Computed values

Within r2SCAN+SOC, the (001) Ba3Sr surface (Cmcm, orthorhombic) (t_film = 13.7 Å) is found to have a D(E) averaged from about 0.2 eV below to about 0.2 eV above EF of 1.364 states/eV per atom. Within HSE06, Rb2CuAuCl6 (I4/mmm, tetragonal) is found to have a formation enthalpy of -1.16 eV atom⁻¹. Within PBEsol, the (010) Pt7Cu4 surface (P-1, triclinic) (t_film = 9.2 Å) is found to have a vacuum work function of 5.20 eV. Within BEEF-vdW, Sc2Al3Ge2 (C2/m, monoclinic) is found to have a formation enthalpy of -0.46 eV atom⁻¹. A sheet of VSnPt2Se8 (C2/m, monoclinic) (number of layers: 2) was studied in rVV10, where its largest local spin magnetic moment μ_spin equals 1.033 Bohr magnetons. Within PBEsol, the (100) surface of CdZn3O4 (I-42m) (4.7 Å film) is found to have an ionization potential (IP) of 6.11 eV. Within r2SCAN, the (11-20) NiAuAgIn2 surface (P3m1, trigonal) (t_film = 4.4 Å) is found to have a mean nearest-neighbor separation of 2.637 Å, a height difference between the highest and lowest nuclei in the film of 2.714 Å and a closest atom–atom distance of 2.550 Å. the (11-20) VGaO2 surface (R-3m, rhombohedral) (t_film = 4.1 Å) was studied in r2SCAN, where its mean nearest-neighbor separation equals 1.935 Å, its height difference between the highest and lowest nuclei in the film equals 2.871 Å and its closest atom–atom distance equals 1.843 Å. Ca2NbN3 (C2/c, monoclinic) was studied in PBEsol, where its bulk elastic modulus equals 125 GPa. Within LDA, the (100) RbAuSeS2 surface (C2/c, monoclinic) (t_film = 12.1 Å) is found to have an ionization potential (IP) of 4.88 eV. Within PBEsol, H substituting for O in ferroelectric LiNbO3 (R3c) (1 in 24) (remark: doubtful) is found to have a net magnetic moment of the simulation cell (spin only) of 0.093 Bohr magnetons and a largest local spin magnetic moment μ_spin of 0.019 Bohr magnetons. NaLiO2 (P63/mmc, hexagonal) was studied in SevenNet-0 (machine-learned potential), where its formation enthalpy equals -1.27 eV atom⁻¹.